First-principles data

CCSD(T)//ωB97X-D3(BJ) run on W(CO)2(N2) + CO dissociation channel of the isolated W(CO)3(N2) molecule (remark: not checked against measurements) finished: energy required to break the bond at T = 0 K = 2.37 eV
PBE0-D3(BJ)//ωB97X-D3(BJ) run on gas-phase dissociation SbMe2(OSiMe3) → SbMe2 + OSiMe3 (remark: not checked against measurements) finished: energy required to break the bond at T = 0 K = 3.57 eV
CCSD(T)//ωB97X-D3(BJ) run on gas-phase dissociation RhH(chd) → RhH + chd, chd: 1,3-cyclohexadiene (remark: not checked against measurements; some of this molecule's thresholds have a large triples correction) finished: energy required to break the bond at T = 0 K = 2.35 eV
r2SCAN-D4//ωB97X-D3(BJ) run on the gas-phase dissociation Cu(nacnac)(N2) → Cu(N2) + nacnac, nacnac: N,N'-dimethyl-2,4-pentanediiminato (remark: not checked against measurements; a ligand is only loosely held, with no true bond) finished: energy required to break the bond at T = 0 K = 4.59 eV
r2SCAN-D4//ωB97X-D3(BJ) run on gas-phase dissociation Hf(vinyl)(NMe2)3 → Hf(vinyl)(NMe2)2 + NMe2 (remark: not checked against measurements) finished: energy required to break the bond at T = 0 K = 3.89 eV
PBE0-D3(BJ)//ωB97X-D3(BJ) run on the gas-phase dissociation SbH2(NiPr2) → SbH2 + NiPr2 (remark: not checked against measurements) finished: energy required to break the bond at T = 0 K = 1.88 eV
CCSD(T)//ωB97X-D3(BJ) run on gas-phase dissociation RuCpH(CO) → RuCpH + CO (remark: not checked against measurements; some of this molecule's thresholds have a large triples correction) finished: energy required to break the bond at T = 0 K = 2.11 eV
ωB97M-V//ωB97X-D3(BJ) run on gas-phase dissociation BMe3(thf) → BMe3 + THF, thf: tetrahydrofuran (remark: not checked against measurements) finished: energy required to break the bond at T = 0 K = 0.30 eV
PBE0-D3(BJ)//ωB97X-D3(BJ) run on gas-phase dissociation LaH(NEtMe)2 → La(NEtMe)2 + H (remark: not checked against measurements) finished: energy required to break the bond at T = 0 K = 2.82 eV
B2GP-PLYP-D3(BJ)//ωB97X-D3(BJ) run on gas-phase dissociation BMe3(SMe2) → BMe2(SMe2) + CH3 (remark: not checked against measurements) finished: energy required to break the bond at T = 0 K = 3.71 eV
PBE0-D3(BJ)//ωB97X-D3(BJ) run on gas-phase dissociation YCp2H → YCpH + Cp (remark: not checked against measurements) finished: energy required to break the bond at T = 0 K = 4.50 eV
r2SCAN-D4//ωB97X-D3(BJ) run on gas-phase dissociation TeH(NEt2) → Te(NEt2) + H (remark: not checked against measurements) finished: energy required to break the bond at T = 0 K = 2.38 eV
r2SCAN-D4//ωB97X-D3(BJ) run on gas-phase dissociation NbO(OH)(OiPr)2 → Nb(OH)(OiPr)2 + O (remark: not checked against measurements; a ground state's spin is unsure) finished: energy required to break the bond at T = 0 K = 8.11 eV
B2GP-PLYP-D3(BJ)//ωB97X-D3(BJ) run on gas-phase dissociation ZrPh(OMe)3 → ZrPh(OMe)2 + OCH3 (remark: not checked against measurements) finished: energy required to break the bond at T = 0 K = 5.15 eV
B2GP-PLYP-D3(BJ)//ωB97X-D3(BJ) run on gas-phase dissociation Nb(tBu)Cl4 → Nb(tBu)Cl3 + Cl (remark: not checked against measurements) finished: energy required to break the bond at T = 0 K = 3.03 eV
CCSD(T)//ωB97X-D3(BJ) run on gas-phase dissociation SiEt(OMe)3 → Si(OMe)3 + C2H5 (remark: not checked against measurements) finished: energy required to break the bond at T = 0 K = 4.00 eV
CCSD(T)//ωB97X-D3(BJ) run on gas-phase dissociation Ru(MeCp)H → RuH + MeCp (remark: not checked against measurements; some of this molecule's thresholds have a large triples correction) finished: energy required to break the bond at T = 0 K = 4.11 eV
B2GP-PLYP-D3(BJ)//ωB97X-D3(BJ) run on gas-phase dissociation V(NtBu)F3 → V(NtBu)F2 + F (remark: not checked against measurements; the double hybrid and the other functionals disagree; spin-contaminated) finished: energy required to break the bond at T = 0 K = 6.20 eV
PBE0-D3(BJ)//ωB97X-D3(BJ) run on the gas-phase dissociation V(NtBu)F3 → VF3 + NtBu (remark: not checked against measurements) finished: energy required to break the bond at T = 0 K = 3.51 eV
PBE0-D3(BJ)//ωB97X-D3(BJ) run on gas-phase dissociation Ru(vtms)(CO)3 → Ru(vtms)(CO)2 + CO, vtms: vinyltrimethylsilane (remark: not checked against measurements) finished: energy required to break the bond at T = 0 K = 1.50 eV
CCSD(T)//ωB97X-D3(BJ) run on gas-phase dissociation MgCl(NEtMe) → MgCl + NEtMe (remark: not checked against measurements) finished: energy required to break the bond at T = 0 K = 3.03 eV
PBE0-D3(BJ)//ωB97X-D3(BJ) run on gas-phase dissociation GaCl2(iPr-amd) → GaCl(iPr-amd) + Cl, iPr-amd: N,N'-diisopropylacetamidinato (remark: not checked against measurements) finished: energy required to break the bond at T = 0 K = 4.51 eV
r2SCAN-D4//ωB97X-D3(BJ) run on the gas-phase dissociation Mo(C2Me2)(CO)5 → Mo(C2Me2)(CO)4 + CO, C2Me2: 2-butyne (remark: not checked against measurements) finished: energy required to break the bond at T = 0 K = 1.08 eV
CCSD(T)//ωB97X-D3(BJ) run on gas-phase dissociation ZrCp(NMe2) → ZrCp + NMe2 (remark: not checked against measurements; a ground state's spin is unsure) finished: energy required to break the bond at T = 0 K = 4.00 eV
ωB97M-V//ωB97X-D3(BJ) run on gas-phase dissociation Hf(OMe)4(py) → Hf(OMe)3(py) + OCH3, py: pyridine (remark: not checked against measurements) finished: energy required to break the bond at T = 0 K = 4.35 eV
CCSD(T)//ωB97X-D3(BJ) run on gas-phase WCl2Br3 fragmenting into WCl2Br2 and atomic bromine (remark: not checked against measurements; some of this molecule's thresholds have a large triples correction) finished: energy required to break the bond at T = 0 K = 2.05 eV
CCSD(T)//ωB97X-D3(BJ) run on gas-phase dissociation TiF3(NMe2) → TiF3 + NMe2 (remark: not checked against measurements; some of this molecule's thresholds have a large triples correction) finished: energy required to break the bond at T = 0 K = 3.38 eV
CCSD(T)//ωB97X-D3(BJ) run on gas-phase dissociation AlMe2(Me-amd) → AlMe2 + Me-amd, Me-amd: N,N'-dimethylacetamidinato (remark: not checked against measurements) finished: energy required to break the bond at T = 0 K = 5.20 eV
r2SCAN-D4//ωB97X-D3(BJ) run on gas-phase dissociation P(NH2)(OtBu)2 → P(NH2)(OtBu) + OtBu (remark: not checked against measurements) finished: energy required to break the bond at T = 0 K = 3.60 eV
CCSD(T)//ωB97X-D3(BJ) run on gas-phase dissociation InCl3(OMe2) → InCl3 + Me2O (remark: not checked against measurements) finished: energy required to break the bond at T = 0 K = 1.09 eV
CCSD(T)//ωB97X-D3(BJ) run on the gas-phase dissociation WF5(SH) → WF5 + SH (remark: not checked against measurements; some of this molecule's thresholds have a large triples correction) finished: energy required to break the bond at T = 0 K = 2.33 eV
CCSD(T)//ωB97X-D3(BJ) run on gas-phase dissociation AsMe2(NEt2) → AsMe(NEt2) + CH3 (remark: not checked against measurements) finished: energy required to break the bond at T = 0 K = 2.59 eV